Simulation summary

ScAgSe2 in P4_2/m, tetragonal / LAK / volume 33.2 Å³ per atom